Computed values

cubic FeNi7 [Fm-3m, no. 225] | LDA | energy of formation: 0.0 eV/atom
ScZrW4 [F-43m] | vdW-DF3-opt2 | energy of formation: -0.1 eV/atom